First-principles data

| compound | symmetry | case | theory | result |
|---|---|---|---|---|
| orthorhombic AcAg$_{2}$BS$_{4}$ | I222 | under uniaxial strain of -3.6% in the [100] direction, other dimensions fixed | HSE06 | calculated smallest direct gap 1.475 eV |
| beta-WSi$_{2}$ | - | - | B3PW91 | calculated smallest direct gap 1.557 eV |
| monoclinic Pb$_{6}$S$_{5}$Se | C2/m | - | AM05 | calculated smallest direct gap 0.270 eV |
| orthorhombic InAl$_{2}$P$_{2}$As | Imm2 | - | SCAN | calculated smallest direct gap 1.504 eV |
| monoclinic ordered Sr$_{2}$Cd$_{0.5}$Hg$_{0.5}$PAs | Pm | - | HSE06 | calculated smallest direct gap 0.682 eV; hole mass (harmonic mean over directions) 0.150 m_e |
| cubic ordered Al$_{0.25}$In$_{0.75}$N | P-43m | - | HISS | calculated smallest direct gap 2.377 eV |
| trigonal Y$_{2}$O$_{2}$S | P-3m1 | keeping the Bi$_{2}$O$_{2}$S lattice | LAK | calculated smallest direct gap 3.564 eV |
| monoclinic Pb$_{5}$SnTe$_{6}$ | C2/m | - | r²SCAN | calculated smallest direct gap 0.787 eV |
| rhombohedral ordered ZnSn$_{0.5}$Ge$_{0.5}$O$_{3}$ | R3 | - | HSE06 | calculated smallest direct gap 3.929 eV |
| monoclinic MgPb$_{2}$Br$_{5}$Cl | Cm | - | DD-r²SCANH | calculated smallest direct gap 5.204 eV |
| rhombohedral Au$_{8}$SF$_{6}$ | R-3 | - | HSE06 | calculated smallest direct gap 1.636 eV |
| tetragonal Mg$_{2}$AuGaSe$_{4}$ | I-42m | 2 GPa | r²SCAN+D3(BJ) | calculated smallest direct gap 1.539 eV |